crystal & space group & theory & net moment [μB/atom] \\
\hline
Mn$_{5}$FeCr$_{6}$N$_{12}$ & P4/mmm & r²SCAN & 0.00 \\